Calculated properties

Compound & Symmetry & measured & Method & Result \\
\hline
Y$_2$MnO$_4$(AsO$_4$) & I$\bar{4}$m2 & - & r2SCAN+U & pressure coefficient of the band gap dE_g/dP 10.0 meV/GPa; computed bandgap volume deformation potential α$_V$ -1.34 eV; computed dE_g^dir/d ln V -1.40 eV; fractional change in magnetic moment per fractional change in volume 0.23; hydrostatic bulk modulus 134 GPa \\
NaScP2S6 & Fdd2 & - & r2SCAN meta-GGA & pressure coefficient of the band gap dE_g/dP -72.2 meV/GPa; computed bandgap volume deformation potential α$_V$ 1.04 eV; computed dE_g^dir/d ln V 0.16 eV; hydrostatic bulk modulus 14.3 GPa \\
3R-WSe$_2$ & - & WSe2 (P63/mmc): bulk modulus = 72 GPa & r2SCAN+rVV10 & pressure coefficient of the band gap dE_g/dP -90.7 meV/GPa; computed bandgap volume deformation potential α$_V$ 3.40 eV; computed dE_g^dir/d ln V -0.99 eV; hydrostatic bulk modulus 37.5 GPa \\
NH$_4$Be$_2$(BO$_3$)F$_2$ & R3 & - & r2SCAN+rVV10 & pressure coefficient of the band gap dE_g/dP 187 meV/GPa; computed bandgap volume deformation potential α$_V$ -6.30 eV; computed dE_g^dir/d ln V -6.48 eV; hydrostatic bulk modulus 33.6 GPa \\